Computed values

Q: What does PBE+D3(BJ) give for Hf2ZrVTe8 [P-3m1]?
A: The density of states within about 0.4 eV of the Fermi level is 0.454 states/eV per atom, the spin polarisation near the Fermi level is 34.87 % and the largest spin moment on one atom is 1.422 μB.

Q: What does DFT-LDA give for MoP [P63/mmc]?
A: The density of states within about 0.4 eV of the Fermi level is 0.445 states/eV per atom.

Task: estimate the revPBE result for RuPtAg₂Al₈ [C2].
Answer: density of states within about 0.4 eV of the Fermi level 0.428 states/eV per atom

Q: What does r²SCAN give for Sb [P6₃/mmc] (remark: doubtful)?
A: The density of states within about 0.4 eV of the Fermi level is 0.455 states/eV per atom and the energy relative to the Pm-3m structure is 125.5 meV/atom.

Q: What does AM05 give for Zr₄Al₃C₆ [P6₃/mmc] (uniaxial strain ε = -3% along [0001])?
A: The density of states within about 0.4 eV of the Fermi level is 0.095 states/eV per atom.

Task: estimate the GGA-PBEsol result for FeRu [Fd-3m] (remark: not the ground state).
Answer: density of states within about 0.4 eV of the Fermi level 1.304 states/eV per atom, spin polarisation near the Fermi level -2.96 %, largest spin moment on one atom 1.681 μB, energy relative to the R-3m order 0.749 meV/atom and highest zone-centre vibration of the computed cell 248.1 cm⁻¹

Q: What does GGA-PBE give for RuCo4Si10 [Immm] (+1.5% biaxial strain in the (001) plane)?
A: The density of states within about 0.4 eV of the Fermi level is 0.426 states/eV per atom, the energy relative to the unstrained cell is 3.803 meV/atom and the mean in-plane stress, positive in tension is 2.798 GPa.

Task: estimate the GGA-PBE result for ReMo₃S₈ [P6̄m2].
Answer: density of states within about 0.4 eV of the Fermi level 0.252 states/eV per atom

Q: What does AM05 give for Al₃V₃N₈ [P6̄] (applied [11̄00]–[0001] shear of +2.25%) (remark: doubtful)?
A: The density of states within about 0.4 eV of the Fermi level is 0.164 states/eV per atom.

Task: estimate the PBE+D3 result for SnGeSe₄ [P3̄m1] (applied [0001]–[11̄00] shear of +3%).
Answer: density of states within about 0.4 eV of the Fermi level 0.278 states/eV per atom, energy relative to the unstrained cell -0.774 meV/atom and shear stress -0.113 GPa

Q: What does r²SCAN give for Pd₃As [I4̄] (biaxially strained by +2% in the (001) plane)?
A: The density of states within about 0.4 eV of the Fermi level is 0.418 states/eV per atom, the energy relative to the unstrained cell is 4.136 meV/atom and the mean in-plane stress, positive in tension is 2.220 GPa.

Task: estimate the GGA-PBE result for Hf₂GeNbO₈ [Pmm2] (remark: doubtful).
Answer: density of states within about 0.4 eV of the Fermi level 0.201 states/eV per atom

Task: estimate the DFT-LDA result for MnFe4B2P [I4/mcm].
Answer: density of states within about 0.4 eV of the Fermi level 1.077 states/eV per atom, spin polarisation near the Fermi level -14.75 % and largest spin moment on one atom 1.651 μB

Q: What does rev-vdW-DF2 give for Nb5N6 [P63/mcm] (remark: doubtful)?
A: The density of states within about 0.4 eV of the Fermi level is 0.292 states/eV per atom.

Q: What does GGA-PBEsol give for Sr₄Bi₃ [I4̄3d] (remark: doubtful)?
A: The density of states within about 0.4 eV of the Fermi level is 0.543 states/eV per atom.

Task: estimate the DFT-LDA result for ZrTi₃N₄ [I4/mmm].
Answer: density of states within about 0.4 eV of the Fermi level 0.423 states/eV per atom

Q: What does GGA-PBE give for Ti2NbVO8 [Cmm2] (+3.6% uniaxial strain along [010]) (remark: doubtful: the average over energy may be far from the value at the Fermi level itself, and can even change the other way)?
A: The density of states within about 0.4 eV of the Fermi level is 0.350 states/eV per atom and the spin polarisation near the Fermi level is 85.42 %.

Task: estimate the WC result for Ta₃WO₈ [Cmmm].
Answer: density of states within about 0.4 eV of the Fermi level 0.421 states/eV per atom

Task: estimate the RPBE result for Zn₃O₄ [Fd3̄m] (biaxially strained by -1.2% in the (111) plane).
Answer: density of states within about 0.4 eV of the Fermi level 0.861 states/eV per atom, energy relative to the unstrained cell 2.214 meV/atom and mean in-plane stress, positive in tension -2.769 GPa

Q: What does GGA-PBE give for K₃Re₂OBr₁₀ [I4/mmm] (remark: doubtful: the average over energy may be far from the value at the Fermi level itself, and can even change the other way)?
A: The density of states within about 0.4 eV of the Fermi level is 0.336 states/eV per atom and the spin polarisation near the Fermi level is -36.98 %.

Q: What does GGA-PBEsol give for HfTi₂VS₈ [P2/m]?
A: The density of states within about 0.4 eV of the Fermi level is 0.341 states/eV per atom, the spin polarisation near the Fermi level is 41.85 % and the largest spin moment on one atom is 0.711 μB.

Task: estimate the GGA-PBEsol result for kagome FeGe (without spin polarization) (remark: doubtful).
Answer: density of states within about 0.4 eV of the Fermi level 1.534 states/eV per atom

Q: What does r²SCAN give for Nb₃MoO₈ [Cmmm] (-3% biaxial strain parallel to (100), zero out-of-plane strain)?
A: The density of states within about 0.4 eV of the Fermi level is 0.257 states/eV per atom, the spin polarisation near the Fermi level is -16.61 %, the largest spin moment on one atom is 1.865 μB, the energy relative to the unstrained cell is 47.48 meV/atom and the mean in-plane stress, positive in tension is -22.65 GPa.

Q: What does TPSS give for TaNb7N8 [Pmm2]?
A: The density of states within about 0.4 eV of the Fermi level is 0.191 states/eV per atom.

Q: What does r²SCAN give for NbWMo₂S₈ [Pmm2] (uniaxial strain ε = -2% along [010])?
A: The density of states within about 0.4 eV of the Fermi level is 0.227 states/eV per atom.

Q: What does GGA-PBE give for ReMoO₆ [P2₁/m]?
A: The density of states within about 0.4 eV of the Fermi level is 0.212 states/eV per atom.

Q: What does GGA-PBE give for LuB₄ [P4/mbm]?
A: The density of states within about 0.4 eV of the Fermi level is 0.106 states/eV per atom.

Task: estimate the LDA (VWN) result for Zr₄SSe₆Te [P3m1].
Answer: density of states within about 0.4 eV of the Fermi level 0.192 states/eV per atom

Task: estimate the GGA-PBEsol result for VNbO₄ [P4̄2₁m] (biaxially strained by -1.6% in the (110) plane).
Answer: density of states within about 0.4 eV of the Fermi level 0.372 states/eV per atom, spin polarisation near the Fermi level 64.41 %, largest spin moment on one atom 1.580 μB, energy relative to the unstrained cell 10.80 meV/atom and mean in-plane stress, positive in tension -10.01 GPa

Q: What does DFT-LDA give for Nb₃MoS₈ [Cm] (biaxially strained by +1.2% in the (100) plane)?
A: The density of states within about 0.4 eV of the Fermi level is 0.526 states/eV per atom.

Task: estimate the GGA-PBE result for LiLaBi₂O₇ [I4̄m2] (applied [100]–[001] shear of +5.4%) (remark: doubtful).
Answer: density of states within about 0.4 eV of the Fermi level 0.165 states/eV per atom

Q: What does GGA-PBE give for LiTiWO5 [Amm2] (+1.5% uniaxial strain along [001], other dimensions held) (remark: doubtful)?
A: The density of states within about 0.4 eV of the Fermi level is 0.298 states/eV per atom.